Simulation summary

compound	space group	case	experiment	theory	remark	surface energy [J/m2]
vacancy-ordered double perovskite Cs₂SnCl₆(111)	Fm3̄m	6.2 Å thick film	-	PET-OMAD-S+D3(BJ) (machine-learned potential)	-	0.19
monoclinic AgAl₃ intermetallic	C2/m	(010) slab, 8.9 Å thick film	-	SevenNet-0 (machine-learned potential)	-	0.61
orthorhombic titanium nickel silicide TiNiSi₂(100)	Pmn2₁	7.6 Å thick film	-	PBEsol	-	1.61
In2PSb	R-3m	(11-20) surface, 4.0 Å film	-	SevenNet-l3i5 (machine-learned potential)	-	0.33
trigonal copper indium gallium oxide Cu₂InGaO₄(112̄0)	P3̄m1	4.8 Å thick film	-	PBE	-	0.78
CoPdGe2	P21	(100) surface, 9.5 Å film	-	SevenNet-l3i5 (machine-learned potential)	-	0.83
orthorhombic silver tantalum sulfide AgTaS₃(110)	Cmcm	6.5 Å thick film	-	WC	doubtful: it includes the strain energy of another functional's geometry	0.92
trigonal strontium aluminum silicide SrAl₂Si₂(112̄0)	P3̄m1	8.4 Å thick film	-	PBEsol	-	0.88
orthorhombic TiNiSi	Pnma	(010) surface, 5.4 Å film	-	r2SCAN	doubtful: it includes the strain energy of another functional's geometry	2.71
orthorhombic Ge1 Li2 O3(100)	Cmc2₁	14.5 Å thick film	-	r2SCAN	-	0.66
orthorhombic ZnAs(001)	-	3.8 Å thick film	-	r2SCAN	doubtful: it includes the strain energy of another functional's geometry	0.56
wurtzite GaP(112̄0)	P6₃mc	9.7 Å thick film	GaP (F-43m): surface energy 2 J/m² (single crystal, (111) face, indentation bend fracture)	MACE-MPA-0 (machine-learned potential)	-	0.67
HfZrN2	P-6m2	(11-20) surface, 9.4 Å film	-	PBEsol	-	2.82
ZrTiSi4	Amm2	(010) surface, 3.6 Å film	-	LDA	doubtful: it includes the strain energy of another functional's geometry	2.32
tetragonal MgH₂(001)	-	9.0 Å thick film	-	PBE+D3	doubtful: it includes the strain energy of another functional's geometry	0.91
half-Heusler DyPtBi(110)	-	4.7 Å thick film	-	SevenNet-l3i5 (machine-learned potential)	-	0.82
tetragonal tantalum titanium carbide TaTiC₂(110)	P4/mmm	11.0 Å thick film	-	PBEsol	doubtful: it includes the strain energy of another functional's geometry	1.86
WMo2Si6	C222	(001) surface, 6.6 Å film	-	PBE	doubtful: it includes the strain energy of another functional's geometry	1.99
monoclinic ordered Hf₀.₅Zr₀.₅O₂(100)	P2₁	15.3 Å thick film	-	WC	doubtful: it includes the strain energy of another functional's geometry	1.73
trigonal ordered Cd₀.₅Zn₀.₅S(112̄0)	P3m1	7.9 Å thick film	-	PET-OMat-S (machine-learned potential)	-	0.28
wurtzite GaN(101̄0)	-	8.3 Å thick film	-	WC	-	1.81
CoCuAl2	Pmn21	(100) surface, 8.3 Å film	-	SevenNet-l3i5 (machine-learned potential)	-	1.46
rhombohedral scandium thallium selenide ScTlSe₂(112̄0)	R3̄m	7.8 Å thick film	-	PET-OMAD-S (machine-learned potential)	-	0.52
monoclinic hafnium titanium nitride HfTi₅N₆(100)	C2/m	12.9 Å thick film	-	PET-OMat-S (machine-learned potential)	-	1.38
orthorhombic tungsten vanadium oxide WVO₄(010)	Cmmm	3.4 Å thick film	-	WC	doubtful: it includes the strain energy of another functional's geometry	0.97
alpha-Al(110)	-	14.2 Å thick film	Al (Fm-3m): mean surface energy 1.08 J/m² (at the melting point)	SevenNet-0 (machine-learned potential)	-	0.72
MoAlSi	P3212	(0001) surface, 11.0 Å film	-	LDA	doubtful: it includes the strain energy of another functional's geometry	2.41
rhombohedral As1 In5 P2 Sb2(112̄0)	R3m	8.7 Å thick film	-	MACE-MPA-0+D3(BJ) (machine-learned potential)	-	0.58
monoclinic PdNi₄ intermetallic	C2/m	(100) slab, 10.8 Å thick film	-	PET-OMat-S (machine-learned potential)	-	1.96
monoclinic titanium palladium silicide TiPdSi₂(010)	P2₁/m	3.5 Å thick film	-	PBE	-	1.32
rhombohedral ordered PbS₀.₈Te₀.₂(112̄0)	R3̄m	4.3 Å thick film	-	PET-OMat-S (machine-learned potential)	-	0.17
wurtzite BP(101̄0)	P6₃mc	8.3 Å thick film	-	r2SCAN	doubtful: it includes the strain energy of another functional's geometry	1.58